Q: What does r²SCAN+rVV10 give for a neutral S atom on Si's site in 2×1-reconstructed, hydrogen-passivated silicon (001) surface under −3.0% epitaxial strain (simulation box cross-sectional area: 2.22 nm2) (remark: a carrier lies partly on the slab's underside; includes a rearrangement of the surface; the dopant has lost some of that site's bonds)?
A: The change in the cell's outward dipole (with S in the third atomic layer (between the dimer rows), from the slab with S in the ninth atomic layer) is 0.14 e Å and the change in the cell's outward dipole (with S in the fourth atomic layer (between the dimer rows), from the slab with S in the ninth atomic layer) is 0.16 e Å.

Q: What does DFT (PBEsol) give for ZrO<sub>2</sub>, polar orthorhombic phase (Pca21) (coherent (nucleation-free) switching through Pbcm, oxygen shifting across the cation planes, (011) film, -2% biaxial strain) (remark: the same calculation in r2SCAN+rVV10 missed its lab check; real films switch at far lower fields)?
A: The E<sub>c</sub>,int from the path's maximum slope, forward direction is 14.4 MV/cm and the backward intrinsic coercive field (maximum-slope estimate from the switching path) is 14.3 MV/cm.

Q: What does rev-vdW-DF2 give for N(CH<sub>3</sub>)<sub>2</sub>(a) → CH<sub>3</sub>NCH<sub>2</sub>(a) + H(a) on Al-terminated Al<sub>3</sub>Ti(110) predosed to a coverage of 11.4 C atoms/nm² (slab area 1.4 × 10⁻¹⁴ cm² per cell) (remark: not checked against measurements; the surface itself rearranges; an adsorbed state may be short-lived; may include a further rebuilding of the surface)?
A: The Δ<sub>r</sub>E for separately adsorbed species is 0.45 eV.

Q: What does PBEsol on rescaled r²SCAN geometries give for a pair of substitutional nickel (replacing molybdenum) and interstitial carbon atoms in molybdenum [Im-3m, No. 229] (cell with 108 lattice sites, defect–defect distance 1.96 Å, 4 bridging host atoms, C 4-fold coordinated to Mo) (remark: not checked against measurements; the interaction reaches far, so further shells and periodic images may matter)?
A: The binding energy (positive for attraction) is 0.027 eV.

Q: What does HSE06 hybrid DFT give for a nearest-neighbor Si<sub>Ga</sub>–Li<sub>Ga</sub> pair in β-gallium(III) oxide (charge +1, spin 1, on the Ga site with 4 O at a mean 1.84 Å and the Ga site with 4 O at a mean 1.84 Å, about C1 symmetry, nucleus: Ga with 6 O at 1.93 to 2.07 Å, 2.03 Å from the atom with the most spin)?
A: The ⁶⁹Ga quadrupole coupling constant is 13.7 MHz, the EFG asymmetry (V<sub>xx</sub> − V<sub>yy</sub>)/V<sub>zz</sub> is 0.64, the net spin within the atom's Voronoi cell is -0.007 electrons, the site-projected net spin of s character (PAW sphere) is -0.004 electrons and the integrated p spin density inside the atomic PAW sphere is -0.007 electrons.

Q: What does r²SCAN+rVV10//rev-vdW-DF2 give for cyclo[CCCCCHCH](ads) on Ti<sub>5</sub>Si<sub>3</sub>(0001), Si/Ti-terminated (remark: the same calculation in rev-vdW-DF2 missed its lab check; run without spin, with rev-vdW-DF2's change with spin added; the program warned about an electronic state)?
A: The formation energy relative to CH<sub>4</sub>(g) and H<sub>2</sub>(g) is 8.01 eV.

Task: estimate the DFT (PBEsol) result for ordered Sb-for-Ru substitution (1 per 16 Ru sites) in ruthenium metal [P6<sub>3</sub>/mmc, No. 194] (electrically neutral P-6m2 cell of Ru<sub>15</sub>Sb, tensile test along [0001], fully relaxed apart from the imposed strain) (remark: not checked against measurements; earlier instabilities weren't tested; the pure host has one before its peak).
Answer: theoretical tensile strength, taken at the first true-stress peak 35.8 GPa, nominal tensile strain at the stress maximum 11.2 % and change in ideal tensile strength relative to the pure host -25.0 %

Q: What does HSE06 on r²SCAN geometries give for an O atom (bonded to 4 In; 2.78 Å from the defect) at an O vacancy holding one H (charge +1; as H on metal; the missing O was bonded to 4 In; nearest metals In at 2.0 Å, In at 2.4 Å, In at 2.5 Å, In at 2.7 Å and Zn at 3.1 Å) in a-In-Zn-O (cation ratio In:Zn = 5:1) (remark: such values missed their lab check; a learned potential made the glass)?
A: The ¹⁷O quadrupole coupling constant (C_Q) is 2.61 MHz.